Relaxed structures from a DFT study of P on Ga's site at the As core of the 30° Shockley partial in GaAs (F-43m)

They can include metastable forms and reference structures, such as a clean host or a free molecule. Learned potentials proposed many of the starting structures, and made any amorphous part.

The defect in the dipole's cell (As288Ga287P), relaxed in r2SCAN:
576
Lattice="21.4436 -19.6645 0.9696 20.3312 19.6645 -0.8532 0 0 16.0337" pbc="T T T"
As 12.493 9.386 -0.371
Ga 28.723 10.232 -0.276
As 17.198 6.13 -0.194
As 24.157 6.123 -0.153
Ga 19.52 6.941 -0.158
Ga 26.462 6.939 -0.203
As 19.49 9.393 -0.165
As 26.428 9.391 -0.202
Ga 14.827 10.205 -0.24
Ga 21.808 10.207 -0.155
As 14.853 12.668 -0.208
Ga 24.226 3.671 -0.103
As 21.805 12.661 -0.114
Ga 17.184 13.484 -0.13
Ga 24.114 13.481 -0.136
As 17.247 15.94 -0.041
As 24.133 15.933 -0.05
Ga 19.578 16.777 -0.009
Ga 12.928 -2.91 0.224
Ga 26.864 -2.861 0.228
As 31.644 -3.591 0.39
Ga 10.72 -6.284 0.49
Ga 31.624 -6.074 0.489
As 10.715 -3.875 0.519
As 8.387 -7 0.615
Ga 6.093 -2.886 0.757
Ga 33.999 -2.809 0.861
As 6.106 -0.42 0.944
Ga 3.876 0.44 1.005
As 41.217 -0.424 1.112
Ga 38.929 0.412 1.167
As 4.21 2.883 1.214
As 34.162 -0.366 1.282
Ga 6.574 3.679 1.274
As 6.636 6.135 1.367
Ga 34.489 3.751 1.508
As 34.526 6.194 1.54
Ga 8.993 6.888 1.525
Ga 11.328 10.241 1.605
As 11.408 2.796 1.678
As 32.191 2.998 1.676
As 13.685 6.117 1.708
Ga 29.911 7 1.677
As 29.893 9.439 1.703
Ga 13.731 3.661 1.784
Ga 27.685 3.679 1.848
As 27.626 6.135 1.792
Ga 16.015 6.938 1.795
As 15.999 9.395 1.779
As 22.96 9.384 1.846
Ga 18.325 10.209 1.836
Ga 25.269 10.196 1.812
As 18.433 2.855 1.895
As 25.388 2.854 1.904
Ga 20.749 3.667 1.909
As 20.68 6.119 1.855
Ga 22.994 6.932 1.851
As 25.255 12.645 1.85
As 18.337 12.665 1.877
Ga 20.656 13.485 1.901
As 9.468 -0.664 2.012
As 16.21 -0.416 2.027
As 23.225 -0.422 2.033
As 30.047 -0.411 1.95
Ga 11.656 0.378 2.03
Ga 18.532 0.405 2.018
Ga 25.526 0.401 2
As 20.701 15.941 1.99
Ga 23.014 16.775 1.979
As 18.725 -16.787 2.213
Ga 21.037 -15.957 2.181
Ga 21.103 -6.139 2.247
As 21.045 -3.686 2.174
Ga 16.391 -2.863 2.186
Ga 23.358 -2.873 2.179
As 21.105 -13.502 2.253
Ga 16.497 -12.664 2.314
Ga 23.425 -12.685 2.262
As 16.501 -10.213 2.334
As 23.45 -10.229 2.285
Ga 18.811 -9.403 2.287
Ga 25.775 -9.418 2.326
As 18.79 -6.95 2.264
As 25.77 -6.961 2.297
Ga 14.141 -6.134 2.334
As 14.088 -3.668 2.264
As 28.055 -3.685 2.275
Ga 30.375 -2.825 2.315
Ga 28.096 -6.142 2.368
Ga 32.171 0.656 2.376
As 30.456 -10.29 2.466
Ga 11.877 -9.435 2.474
As 11.857 -6.992 2.507
As 32.793 -6.945 2.528
Ga 9.544 -3.044 2.51
Ga 7.223 -6.21 2.639
As 7.232 -3.773 2.704
Ga 35.134 -6.155 2.754
As 35.188 -3.696 2.843
Ga 37.543 -2.891 2.942
Ga 7.422 0.408 2.878
As 2.803 -0.424 3.011
Ga 0.527 0.421 3.056
As 37.786 -0.437 3.154
Ga 35.505 0.367 3.248
As 7.768 2.83 3.283
As 35.614 2.859 3.464
Ga 10.146 3.578 3.604
As 10.161 6.062 3.583
Ga 33.38 6.994 3.566
As 12.494 9.398 3.64
Ga 31.086 3.849 3.691
As 31.052 6.265 3.684
Ga 12.489 6.924 3.687
Ga 28.737 10.221 3.73
As 14.926 2.848 3.825
As 28.846 2.86 3.84
As 17.191 6.123 3.815
Ga 26.468 6.946 3.802
As 19.49 9.391 3.842
As 26.433 9.396 3.805
Ga 14.826 10.216 3.77
As 14.845 12.679 3.804
As 21.921 2.851 3.921
Ga 17.252 3.671 3.878
Ga 24.225 3.668 3.902
As 24.162 6.121 3.852
Ga 19.515 6.937 3.852
Ga 21.808 10.207 3.854
As 21.812 12.663 3.893
Ga 17.177 13.486 3.884
Ga 24.125 13.483 3.872
As 19.744 -0.417 4.016
As 26.635 -0.427 4.045
Ga 15.053 0.402 4.042
Ga 22.049 0.4 4.015
Ga 28.919 0.379 3.974
As 17.229 15.942 3.981
As 24.167 15.941 3.952
Ga 19.555 16.775 4.008
As 12.739 -0.441 4.134
As 22.175 -16.782 4.181
Ga 17.574 -15.96 4.235
Ga 24.505 -15.951 4.192
As 17.568 -3.685 4.188
As 24.534 -3.696 4.206
Ga 19.872 -2.867 4.161
Ga 26.853 -2.872 4.243
As 17.637 -13.5 4.302
As 24.582 -13.497 4.27
Ga 19.948 -12.682 4.265
Ga 26.917 -12.688 4.33
As 19.965 -10.225 4.289
As 26.951 -10.228 4.345
Ga 15.345 -9.4 4.346
Ga 22.282 -9.412 4.285
As 22.267 -6.958 4.261
As 15.32 -6.947 4.325
Ga 17.627 -6.137 4.265
Ga 24.589 -6.149 4.285
Ga 12.934 -2.886 4.288
As 13.049 -10.235 4.446
Ga 29.29 -9.425 4.444
As 29.302 -6.948 4.397
As 31.66 -3.589 4.394
Ga 10.678 -6.165 4.519
Ga 31.63 -6.073 4.493
As 8.384 -6.999 4.623
As 10.65 -3.7 4.563
Ga 6.153 -2.913 4.754
Ga 34.039 -2.847 4.854
As 6.343 -0.446 4.906
Ga 32.256 0.652 4.86
Ga 4.041 0.418 4.985
As 41.138 -0.425 5.15
Ga 38.854 0.416 5.214
As 4.233 2.876 5.215
As 34.377 -0.432 5.277
Ga 6.581 3.684 5.275
As 6.641 6.142 5.37
Ga 34.509 3.758 5.489
Ga 8.983 6.927 5.546
As 32.228 2.977 5.641
As 34.533 6.2 5.551
Ga 11.329 10.252 5.616
As 11.382 2.781 5.693
As 13.679 6.111 5.72
Ga 29.906 7.006 5.716
As 29.892 9.442 5.726
Ga 13.722 3.649 5.793
Ga 27.676 3.682 5.826
As 27.621 6.138 5.801
Ga 16.012 6.935 5.803
As 15.999 9.393 5.785
Ga 18.326 10.207 5.844
Ga 25.273 10.197 5.821
As 30.245 -0.354 5.945
As 18.446 2.857 5.895
As 25.382 2.853 5.911
Ga 20.757 3.672 5.914
As 20.687 6.123 5.861
Ga 23 6.935 5.856
As 22.963 9.387 5.853
As 25.258 12.647 5.863
As 18.341 12.663 5.882
Ga 20.661 13.485 5.905
As 16.311 -0.423 6.011
As 23.198 -0.425 6.043
Ga 18.601 0.408 6.008
Ga 25.488 0.399 6.03
As 20.71 15.941 5.988
Ga 23.025 16.778 5.974
As 18.71 -16.784 6.227
Ga 21.026 -15.954 6.194
As 21.039 -3.687 6.181
Ga 16.414 -2.874 6.189
Ga 23.352 -2.875 6.187
Ga 11.621 0.375 6.221
As 21.1 -13.498 6.264
Ga 16.501 -12.657 6.32
Ga 23.42 -12.677 6.273
As 16.499 -10.205 6.346
As 23.451 -10.221 6.294
Ga 18.81 -9.402 6.297
Ga 25.779 -9.41 6.338
As 25.778 -6.952 6.306
As 18.786 -6.95 6.274
Ga 14.164 -6.16 6.343
Ga 21.099 -6.139 6.256
As 14.124 -3.709 6.269
As 28.079 -3.668 6.279
Ga 30.403 -2.788 6.313
Ga 28.109 -6.132 6.375
As 30.452 -10.264 6.481
Ga 11.881 -9.449 6.458
As 11.873 -7.012 6.464
As 32.79 -6.937 6.54
Ga 7.23 -6.215 6.652
As 7.223 -3.776 6.742
Ga 9.522 -3.012 6.664
Ga 35.129 -6.149 6.774
As 35.172 -3.69 6.88
Ga 37.522 -2.878 6.964
As 2.844 -0.419 6.957
Ga 0.561 0.422 7.018
Ga 7.339 0.43 6.994
As 37.698 -0.418 7.213
As 9.517 -0.611 7.265
Ga 35.405 0.445 7.34
As 7.752 2.852 7.297
As 35.597 2.904 7.485
Ga 10.144 3.605 7.607
As 10.157 6.08 7.592
Ga 33.373 7 7.578
As 12.496 9.406 7.648
Ga 31.087 3.732 7.678
As 31.072 6.186 7.685
Ga 12.491 6.934 7.693
Ga 28.728 10.229 7.741
As 14.96 2.856 7.824
As 28.817 2.885 7.838
As 17.204 6.135 7.821
Ga 26.465 6.94 7.814
As 26.431 9.391 7.815
Ga 14.831 10.216 7.777
As 14.855 12.675 7.809
Ga 29.001 0.439 7.908
As 21.927 2.853 7.929
Ga 17.275 3.685 7.879
Ga 24.23 3.673 7.911
As 24.16 6.125 7.862
Ga 19.525 6.945 7.859
As 19.494 9.397 7.851
Ga 21.811 10.209 7.862
As 21.808 12.663 7.903
Ga 17.187 13.488 7.887
Ga 24.118 13.479 7.881
As 19.759 -0.417 8.034
As 26.701 -0.413 8.02
Ga 15.226 0.418 8.016
Ga 22.052 0.401 8.034
As 17.247 15.943 7.977
As 24.137 15.933 7.962
Ga 19.577 16.778 8.01
As 12.982 -0.46 8.104
As 22.184 -16.782 8.182
Ga 24.513 -15.953 8.193
As 17.57 -3.687 8.205
As 24.542 -3.686 8.211
Ga 19.875 -2.868 8.174
Ga 26.863 -2.862 8.242
Ga 17.574 -15.954 8.252
As 17.636 -13.495 8.312
As 24.584 -13.499 8.273
Ga 19.948 -12.679 8.277
Ga 26.919 -12.694 8.338
As 19.968 -10.223 8.297
Ga 22.285 -9.408 8.295
As 22.272 -6.953 8.268
Ga 17.623 -6.139 8.279
Ga 24.593 -6.141 8.292
Ga 12.99 -2.919 8.289
As 26.951 -10.232 8.356
Ga 15.337 -9.402 8.364
As 15.313 -6.948 8.354
As 29.297 -6.945 8.413
As 31.643 -3.59 8.408
As 13.029 -10.213 8.466
Ga 29.286 -9.42 8.463
Ga 10.733 -6.297 8.508
Ga 31.624 -6.072 8.507
As 10.761 -3.888 8.532
As 8.396 -7.002 8.632
Ga 6.102 -2.904 8.766
Ga 33.998 -2.809 8.879
As 6.142 -0.431 8.926
Ga 3.9 0.44 9.014
As 41.211 -0.423 9.139
Ga 38.925 0.414 9.19
As 4.217 2.884 9.23
As 34.159 -0.366 9.3
Ga 6.579 3.683 9.292
As 6.636 6.139 9.389
Ga 34.488 3.75 9.528
As 34.527 6.193 9.561
Ga 8.986 6.909 9.569
Ga 11.33 10.247 9.628
As 11.447 2.819 9.663
As 32.19 2.997 9.694
As 13.7 6.137 9.721
Ga 29.913 7.006 9.696
As 29.896 9.448 9.724
As 9.601 -0.606 9.799
Ga 13.766 3.686 9.787
As 27.628 6.14 9.81
Ga 16.029 6.952 9.809
As 16.006 9.406 9.795
Ga 25.279 10.21 9.829
As 18.459 2.864 9.902
As 25.39 2.857 9.92
Ga 20.767 3.679 9.921
Ga 27.686 3.682 9.865
As 20.693 6.131 9.871
Ga 23.005 6.943 9.867
As 22.97 9.395 9.863
Ga 18.332 10.217 9.853
As 18.342 12.672 9.894
As 25.27 12.661 9.866
Ga 20.662 13.49 9.918
As 16.358 -0.418 10.037
As 23.228 -0.419 10.047
As 30.043 -0.41 9.968
Ga 11.796 0.415 10.033
Ga 18.637 0.416 10.034
Ga 25.528 0.403 10.015
As 20.709 15.945 10.005
Ga 23.025 16.777 9.995
As 18.724 -16.786 10.231
Ga 21.036 -15.956 10.2
As 21.049 -3.684 10.19
Ga 16.423 -2.869 10.21
Ga 23.362 -2.87 10.195
As 21.103 -13.5 10.271
Ga 16.498 -12.664 10.332
Ga 23.424 -12.683 10.282
As 23.449 -10.227 10.303
Ga 18.812 -9.403 10.305
Ga 25.774 -9.415 10.347
As 18.793 -6.951 10.281
As 25.768 -6.958 10.315
Ga 21.105 -6.137 10.264
As 14.119 -3.677 10.319
As 28.053 -3.683 10.293
Ga 30.373 -2.823 10.333
As 16.503 -10.214 10.353
Ga 14.155 -6.137 10.37
Ga 28.095 -6.14 10.388
Ga 32.168 0.656 10.395
As 30.454 -10.274 10.498
Ga 11.877 -9.417 10.501
As 11.859 -6.968 10.543
As 32.793 -6.941 10.548
Ga 9.57 -2.988 10.468
Ga 7.242 -6.188 10.652
As 7.261 -3.745 10.715
Ga 35.134 -6.153 10.772
Ga 7.498 0.403 10.811
As 35.188 -3.695 10.861
Ga 37.543 -2.891 10.96
As 2.833 -0.424 11.023
Ga 0.548 0.42 11.07
As 37.783 -0.437 11.174
Ga 35.502 0.366 11.267
As 7.791 2.819 11.289
As 35.614 2.857 11.482
Ga 10.171 3.542 11.592
As 10.176 6.038 11.613
Ga 33.379 6.999 11.585
Ga 31.086 3.851 11.709
As 31.053 6.267 11.702
Ga 12.498 6.92 11.703
As 12.496 9.395 11.659
Ga 28.747 10.249 11.748
As 14.981 2.879 11.823
As 17.21 6.144 11.829
Ga 26.475 6.959 11.82
As 26.443 9.413 11.823
Ga 14.828 10.216 11.788
As 14.846 12.679 11.821
As 21.929 2.858 11.939
As 28.845 2.862 11.857
Ga 17.296 3.698 11.887
Ga 24.231 3.676 11.919
As 24.17 6.131 11.87
Ga 19.53 6.952 11.868
As 19.499 9.403 11.859
Ga 21.817 10.218 11.871
As 21.821 12.672 11.91
Ga 17.179 13.487 11.901
Ga 24.135 13.493 11.889
Ga 22.075 0.406 12.044
Ga 28.915 0.38 11.993
Ga 15.237 0.451 12.006
As 17.232 15.943 11.997
As 24.181 15.95 11.966
Ga 19.56 16.775 12.023
As 19.782 -0.413 12.056
As 26.631 -0.424 12.065
As 12.945 -0.349 12.095
As 22.181 -16.782 12.197
Ga 24.511 -15.954 12.211
As 17.587 -3.688 12.215
As 24.534 -3.693 12.225
Ga 19.889 -2.865 12.184
Ga 17.574 -15.961 12.253
As 17.638 -13.501 12.319
As 24.583 -13.499 12.288
Ga 19.948 -12.682 12.284
As 19.965 -10.225 12.307
Ga 22.282 -9.41 12.303
As 22.267 -6.956 12.279
Ga 17.635 -6.14 12.287
Ga 24.588 -6.146 12.304
Ga 26.852 -2.869 12.261
Ga 12.943 -2.829 12.309
Ga 26.916 -12.69 12.352
As 26.951 -10.228 12.365
Ga 15.35 -9.404 12.369
As 15.33 -6.954 12.353
As 29.3 -6.943 12.419
As 31.659 -3.588 12.412
As 13.05 -10.228 12.466
Ga 29.287 -9.419 12.472
Ga 10.677 -6.07 12.537
Ga 31.629 -6.072 12.513
As 8.398 -6.961 12.643
As 10.629 -3.57 12.592
Ga 6.168 -2.896 12.768
Ga 34.038 -2.847 12.872
As 6.429 -0.441 12.893
Ga 32.253 0.651 12.878
Ga 4.102 0.412 12.985
As 41.148 -0.425 13.16
Ga 38.861 0.415 13.228
As 4.247 2.871 13.228
As 34.374 -0.433 13.296
Ga 6.595 3.669 13.295
As 6.648 6.13 13.383
Ga 34.509 3.756 13.505
As 34.535 6.198 13.566
Ga 8.992 6.906 13.572
Ga 11.329 10.246 13.635
As 11.466 2.663 13.709
As 32.228 2.977 13.657
As 13.678 6.091 13.733
Ga 29.907 7.014 13.732
As 29.892 9.453 13.741
Ga 13.782 3.625 13.813
Ga 27.676 3.687 13.844
As 27.622 6.143 13.818
Ga 16.013 6.928 13.818
As 15.998 9.387 13.801
Ga 25.278 10.21 13.839
As 18.454 2.864 13.916
As 25.382 2.857 13.931
Ga 20.765 3.677 13.933
As 20.692 6.129 13.879
Ga 23.005 6.941 13.873
As 22.969 9.394 13.87
Ga 18.326 10.206 13.86
As 18.342 12.662 13.898
As 25.267 12.661 13.881
Ga 20.663 13.487 13.921
As 16.334 -0.416 14.034
As 30.243 -0.354 13.962
P 11.55 0.257 13.963
Ga 18.621 0.415 14.041
As 20.716 15.943 14.004
Ga 23.033 16.781 13.99
As 23.199 -0.422 14.079
Ga 25.489 0.402 14.056
As 18.713 -16.785 14.243
Ga 21.029 -15.956 14.211
As 21.044 -3.686 14.206
Ga 16.421 -2.869 14.204
Ga 23.356 -2.872 14.209
As 21.1 -13.5 14.28
Ga 16.503 -12.661 14.338
Ga 23.42 -12.677 14.29
As 23.45 -10.222 14.311
Ga 18.813 -9.402 14.317
As 25.777 -6.951 14.323
As 18.79 -6.95 14.296
Ga 21.102 -6.138 14.277
As 14.124 -3.695 14.278
As 28.077 -3.665 14.297
Ga 30.402 -2.787 14.331
As 16.504 -10.21 14.365
Ga 25.778 -9.41 14.356
Ga 14.161 -6.152 14.358
Ga 28.107 -6.128 14.394
As 30.456 -10.279 14.5
Ga 11.876 -9.424 14.468
As 11.862 -6.978 14.472
As 32.79 -6.942 14.558
Ga 7.236 -6.181 14.673
Ga 9.495 -2.854 14.737
Ga 35.129 -6.152 14.792
As 7.23 -3.739 14.766
As 35.173 -3.692 14.896
Ga 37.523 -2.879 14.98
As 2.868 -0.417 14.956
Ga 0.578 0.419 15.022
Ga 7.364 0.375 15.056
As 37.701 -0.419 15.226
As 7.737 2.818 15.315
Ga 35.407 0.445 15.354
As 35.598 2.903 15.501
As 9.554 -0.505 15.563
Ga 10.142 3.487 15.629
As 10.169 6.002 15.587
Ga 33.372 7.002 15.588
Ga 31.088 3.733 15.693
As 31.072 6.186 15.699
Ga 12.483 6.908 15.708
Ga 29.004 0.44 15.926
As 14.958 2.854 15.858
As 28.817 2.885 15.855
Ga 17.275 3.681 15.901
As 12.807 -0.402 15.972
As 26.704 -0.412 16.042
Ga 15.127 0.412 15.977
As 21.921 2.852 15.952
As 19.734 -0.416 16.079
Ga 22.035 0.401 16.067
As 22.189 -16.784 16.195
Ga 24.518 -15.957 16.207
As 17.563 -3.681 16.227
As 24.544 -3.687 16.231
Ga 19.87 -2.867 16.195
Ga 17.576 -15.956 16.268
As 17.637 -13.498 16.33
As 24.586 -13.501 16.286
Ga 19.948 -12.681 16.294
Ga 26.922 -12.701 16.35
As 19.969 -10.224 16.316
Ga 22.285 -9.409 16.312
As 22.274 -6.954 16.287
Ga 17.621 -6.135 16.297
Ga 24.594 -6.141 16.31
As 26.953 -10.236 16.369
Ga 15.337 -9.403 16.378
As 15.312 -6.948 16.363
As 29.297 -6.948 16.427
As 13.028 -10.211 16.469
Ga 29.288 -9.424 16.475
